| Formula | System | Method | Remark | Total magnetic moment in charge state +5 [Bohr magnetons] |
|---|---|---|---|---|
| sapphire (Al2O3) | carbon-nitrogen pair (C_O–N_O) | HSE06 | C_O–N_O(+5) may not be converged | 0 |